DFT results

aqueous [Ti(NH3)(OH)(H2O)4]²⁺ ion, doublet state, octahedral geometry by ωB97M-V/SMD//B3LYP-D4 with no outer waters => titanium–ammonia Wiberg bond order 0.38, Wiberg bond order of the Ti–hydroxide bond 1.04, minimum Ti–water Wiberg bond order 0.27, maximum titanium–water bond order (Wiberg) 0.36